clean molybdenum (110) versus OH-terminated amorphous SiO<sub>2</sub> (4.1 OH/nm²), initial uptake of HfCl4 after the inhibitor aniline (100 Pa; a layer with a one-molecule gap in each cell wherever it stays), at 10 Pa precursor | transition-state theory on optB88-vdW//r2SCAN+rVV10 (no better than guessing on published processes) (remark: r2SCAN+rVV10 missed its lab check on sticking probabilities; first steps on ideal surfaces, not a film's selectivity; one patch of a glass that a learned potential made; the slab has a lower form; this approach missed its lab check on selectivity; uptake on Mo(110) may be too high) | log10 of the uptake rate on Mo(110) over that on SiO2 (150 °C): 0.0 | log10 of the uptake rate on Mo(110) over that on SiO2 (250 °C): 0.0 | log10 of the uptake rate on Mo(110) over that on SiO2 (350 °C): 0.1